DFT results

BEEF-vdW predicts that a neutral vacant Si site in Ba3Ga4Si2 [C2/m] (27-atom supercell, elemental reference states) (remark: doubtful: it includes the strain energy of another functional's geometry) has a defect formation energy of 1.61 eV.

SevenNet-0 (machine-learned potential) predicts that a neutral Au-on-Ga antisite defect in SrMg2AuGa [I4mm] (25-atom supercell, elemental reference states) has a defect formation energy of -0.83 eV.

SevenNet-l3i5 (machine-learned potential) predicts that a neutral H interstitial in SrCuTeO6 [P312] (27-atom cell, from the pure elements) has a defect formation energy of -1.52 eV.

r2SCAN+D3(BJ)-ATM+SOC gives a neutral Nb-on-Zr antisite defect in ZrNb2N3 [R32] (48-atom supercell, elemental reference states) (remark: doubtful: it includes the strain energy of another functional's geometry) a defect formation energy of 1.11 eV.

r2SCAN predicts that a neutral vacant O site (site 1 of 4) in SrGa2B2O7 [Cmcm] (48-atom supercell, elemental reference states) has a defect formation energy of 5.59 eV.

r2SCAN+SOC predicts that neutral N at an interstitial site in NbRu5NiAl5 [I-4m2] (24-atom supercell, elemental reference states) (remark: doubtful: it includes the strain energy of another functional's geometry) has a defect formation energy of 1.35 eV.

r2SCAN gives a neutral vacant Be site in CsBe2I5 [C2] (32-atom supercell, elemental reference states) (remark: doubtful: it includes the strain energy of another functional's geometry) a defect formation energy of 3.16 eV.

r2SCAN gives a neutral As interstitial in CoPd5As [P4/mmm] (28-atom cell, from the pure elements) a defect formation energy of 0.71 eV.